According to r²SCAN+rVV10, H2 adsorbed on amorphous SiO2 with 4.1 OH per nm², carrying the product of O-H* + RuCpEt(CO)2 → O-Ru(C5H5)(CO)2* + C2H6 (1.45 nm² cell) (remark: one patch of a glass that a learned potential made; the precursor's own reaction is doubtful; the slab has a lower form) has a change in the cell's dipole moment on adsorption (positive if its positive end points outward) of 0.02 e Å, a zero-point energy (ZPE) contribution to the adsorption energy of 0.07 eV and a harmonic adsorption entropy at 250 °C and 1 bar of -81 J/(mol K).